First-principles data

InBN2 [P-6m2]; rVV10; average volume per atom 16 A^3/atom
Al6P2As3Sb [Cm]; GFN1-xTB (tight binding); average volume per atom 22 A^3/atom
PbC3 [P-4m2]; TPSS; average volume per atom 12 A^3/atom
Sr2SnZrO6 [Amm2]; SevenNet-l3i5 (machine-learned potential); average volume per atom 14 A^3/atom